First-principles data

| Crystal | System | Functional | Remark | Vacuum level on the side the polarization points toward minus that on the opposite side [eV] |
|---|---|---|---|---|
| vacuum-separated ZrO2 (111) slab containing 5 cation planes and constructed from the non-centrosymmetric orthorhombic structure (space group Pca2_1) | polar axis ∥ c, double-sided HCl adsorption at 1 per 46 Å² per face | LDA on r²SCAN+rVV10 geometries | not checked against measurements; it may have no barrier to the lower form; sensitive to the arrangement of H; only metastable | -1.23 |